crystal  space group  case  functional  remark  result
Ni4GeSi3  Pm  -  GFN1-xTB (tight binding)  doubtful: it relaxed to a cell whose proportions differ from the given one's by over 8%  lowest zone-centre optic mode frequency (negative when imaginary) 77.13 1/cm
ordered Ga0.5Al0.5P  P3m1  -  DFT (PBE)  -  lowest zone-centre optic mode frequency (negative when imaginary) 92.69 1/cm; mean electronic dielectric constant ε∞ 9.302
Lu1 Nb1 O4  P-4m2  in the unit cell of ScNbO4  DFT (PBEsol)  -  lowest zone-centre optic mode frequency (negative when imaginary) -149.9 1/cm; mean electronic dielectric constant ε∞ 6.617
Ag6 Bi1 Sn1  Pmm2  -  PET-MAD-S 1.6 (machine-learned potential)  -  lowest zone-centre optic mode frequency (negative when imaginary) 45.22 1/cm
ordered Zr0.5Ti0.5NbSi2  Pmm2  -  PET-OMat-S (machine-learned potential)  -  lowest zone-centre optic mode frequency (negative when imaginary) -54.10 1/cm
Al1 Co6 W1  P4/mmm  -  PET-OMat-S (machine-learned potential)  -  lowest zone-centre optic mode frequency (negative when imaginary) 142.7 1/cm
Al1 H4 Na1  I-4m2  -  MACE-MPA-0 (machine-learned potential)  -  lowest zone-centre optic mode frequency (negative when imaginary) -272.9 1/cm
O8 Si1 Ti1 Zr2  I-4  -  SevenNet-0 (machine-learned potential)  -  lowest zone-centre optic mode frequency (negative when imaginary) 126.8 1/cm
Ag1 Al2 Cu5  Amm2  -  SevenNet-l3i5 (machine-learned potential)  -  lowest zone-centre optic mode frequency (negative when imaginary) 67.60 1/cm
graphane (CH)  P-3m1  +4.5% shear, axes [11-20] and [1-100]  PBE+D3(BJ)  -  lowest zone-centre optic mode frequency (negative when imaginary) 1121 1/cm; mean electronic dielectric constant ε∞ 3.504
2H delafossite CuInO2  -  (11-20) biaxial strain, ε∥ = +1.6%, ε⊥ = 0  PET-MAD-S 1.6+D3(BJ) (machine-learned potential)  -  lowest zone-centre optic mode frequency (negative when imaginary) 40.71 1/cm
As1 Ga1 N2  P3m1  -  DFT (PBEsol)  -  lowest zone-centre optic mode frequency (negative when imaginary) 68.71 1/cm